Computed values

SrMgHfTiO6 [Pmmm]; DFT (PBEsol); mean distance from Mg to its 12 nearest neighbours: 2.792 Å